Formula  Symmetry  Functional  Result
12R-BaFeO3  -  r2SCAN meta-GGA  calculated bandgap energy 0.86 eV
NaRa2IO6  Fm-3m, cubic  r2SCAN meta-GGA  calculated density 7.58 g cm⁻³; energy above the lowest-energy combination of other phases -84 meV per atom; cohesive energy per atom 4.18 eV per atom
Y3IrPd2Tl3  P-6, hexagonal  r2SCAN meta-GGA  calculated density 10.75 g cm⁻³; energy above the lowest-energy combination of other phases -8 meV per atom; cohesive energy per atom 4.47 eV per atom; density of states at the Fermi level 0.66 per eV per atom
MnCo2H3  Pnma, orthorhombic  r2SCAN meta-GGA  maximum magnetic moment on an individual atom 2.90 Bohr magnetons; μ_0M 1.78 T; absolute DOS spin polarization at E_F 10 %; magnetic energy difference ΔE = E_other − E_FM (lowest-energy other order) 40.1 meV per magnetic atom